| compound | symmetry | theory | ⟨dNN⟩ (Sc site, 6-fold coordination) [angstrom] |
|---|---|---|---|
| ScNa2SbTe4 | #10 | r²SCAN | 2.972 |